Simulation summary

intermetallic Mg$_2$ZrIr$_3$ (space group #65)
functional: HSE06
electronic DOS in a window of about ±0.4 eV centered on the Fermi energy: 0.216 states/eV per atom

ScRh$_2$NiB (scandium rhodium nickel boride) (space group #123)
functional: mBEEF
electronic DOS in a window of about ±0.4 eV centered on the Fermi energy: 0.171 states/eV per atom